r²SCAN+rVV10 gives a zero-bias junction of w-Al0.67Sc0.33N(0001) with Ru-terminated RuAl(001) on both sides (8 cation planes thick, ordered alloy with zigzag chains of the rarer cation, CsCl-type RuAl strained to fit the film, abrupt single-domain model, polarized from bottom to top, with one N moved from the film's outermost layer into the electrode at the bottom interface, one per 83 Å², neutral cell, planes counted from the interface that the polarization points away from) (remark: not checked against measurements; the electrode is strained by up to 5.5%) a g(EF) for cation layer 7 of 0.0076 per eV per cation and a g(EF) for cation layer 8 of 0.034 per eV per cation.
r²SCAN+rVV10 gives ferroelectric orthorhombic (Pca2_1) Hf0.5Zr0.5O2(001) sandwiched between short-circuited Si-terminated CoSi2(001) electrodes (8 cation planes thick, ordered alloy, fluorite-type CoSi2 strained to fit the film, abrupt single-domain model, polarization counted from cubic fluorite, with 1/2 H added for each outermost cation at its top interface, polarized toward the top interface, planes counted from the interface that the polarization points away from) (remark: not checked against measurements; the electrode is strained by up to 5.1%) a g(EF) for cation layer 7 of 0.0067 per eV per cation and a g(EF) for cation layer 8 of 0.093 per eV per cation.